First-principles data

When titanium incorporated on the silicon sublattice neighboring carbon incorporated on the silicon sublattice in beta-Si₃N₄ (-1 charge state, S = 1/2, symmetry close to Cs) is calculated with PBEsol on HSE06 geometries, the net unpaired spin on all carbon atoms combined is 0.06 electrons, the net unpaired spin on all nitrogen atoms combined is 0.13 electrons, the net unpaired spin on all silicon atoms combined is 0.10 electrons and the net unpaired spin on all titanium atoms combined is 0.70 electrons.
When antimony incorporated on the nitrogen sublattice in wurtzite AlN (charge +2, spin 1, about Cs symmetry, nucleus: Al with 4 N at 1.84 to 1.95 Å and 1 Al at 2.58 Å, 4.68 Å from the atom with the most spin, mean of 2 alike) is calculated with PBEsol on HSE06 geometries, the ∫(ρ↑ − ρ↓) dV over the atom's Voronoi cell is 0.012 electrons.
We ran PBE0-D3(BJ)/SMD//B3LYP-D4 on the aqueous oxidation of the Si-H bond of an edge Si(OH)-H group on an H-capped ten-atom silicon cage modelling the Si(100) face, by H₂O₂ with HF (+3 explicit H2O, [preassociated etchant] = 1 M, stepwise oxidation) (remark: this method missed its lab check) and found that its Gibbs free energy of association of the separated reactants into the reactant complex at 25 °C is 19.1 kJ mol⁻¹, its free energy of TS1 with respect to the isolated reactants at 25 °C (Si–O formation with 2 H transfers) is 71.9 kJ mol⁻¹, its G(adduct intermediate) − G(separated reactants) at 25 °C is 62.0 kJ mol⁻¹, its relative Gibbs free energy of transition state 2 vs. separated reactants, H–O bond forming, Si–H and O–O bonds breaking and 2 H transfers, at 25 °C is 86.2 kJ mol⁻¹ and its product-complex free energy at 25 °C, referenced to the free reactants is -424.6 kJ mol⁻¹.
When decomposition of SiH₃Cl* to SiH₃* + Cl* on Ni/Si-terminated NiSi(111) preloaded with 1.9 (EtCp)/nm² (lateral cell area: 1.54 nm²) is calculated with optB88-vdW//rev-vdW-DF2 (remark: not checked against measurements; an adsorbed state may be short-lived), the ΔE of reaction with adsorbates at infinite separation is -1.38 eV.